DFT results

r2SCAN+rVV10 run on silicon (001) (clean, 2x1 reconstruction), band of the O-H stretch of OH bonded to Ge (one mode per cell) at the reacting site after the step H2O(g) → OH* + H* (at neighbouring atoms of two dimers in one row (bare Ge and bare Ge)), A_cell = 2.4 nm² (remark: not checked against measurements; the product may have lower forms) finished: surface-normal component of the infrared intensity per cell = 3.1 km/mol
r2SCAN+rVV10 run on a-SiO2 with 4.1 surface OH sites per nm², band of the skeletal bend at CH bonded to two C and Hf (mixed with the skeletal bend at Hf bonded to five C and three O; bend of CH bonded to two C and Hf; 2 modes per cell) at the reacting site after the step O-H* + (O)2Hf(C5H5)(NMe2)* → (O)3Hf(C5H5)* + HNMe2 (earlier: HfCp(NMe2)3 binds at O-H and loses NMe2 as HNMe2, then the grafted group loses NMe2 as HNMe2 to another O-H), A_cell = 1.5 nm² (remark: not checked against measurements; one small patch, and a learned potential made the glass; the product may have lower forms) finished: surface-normal component of the infrared intensity per cell = 2.2 km/mol
DFT-PBEsol run on β-Si3N4(10-10) with NH2 and NH coverages of 4.5 and 4.5 nm⁻², band of the Si-C stretch of CH3 bonded to Si (mixed with the rock of CH3 bonded to Si; 3 modes per cell) at the reacting site after the step N-H* + SiMe3(NMe2) → N-SiMe3* + HNMe2, A_cell = 1.3 nm² (remark: not checked against measurements; the product may have lower forms) finished: surface-normal component of the infrared intensity per cell = 3.0 km/mol
r2SCAN+rVV10 run on a-InGaZnO4 with 6.9 surface OH sites per nm², band of the Si-Cl stretch of Cl bonded to Si (mixed with the Si-Si stretch of Si bonded to three Cl and Si; the higher in wavenumber of 2 such; one mode per cell) at the reacting site after the step O-Si(SiCl3)Cl2* + H2O → O-Si(SiCl3)Cl(OH)* + HCl (earlier: Si2Cl6 binds at O-H and loses Cl as HCl; SiCl3 = trichlorosilyl), A_cell = 1.2 nm² (remark: not checked against measurements; one small patch, and a learned potential made the glass; the product may have lower forms) finished: surface-normal component of the infrared intensity per cell = 9.0 km/mol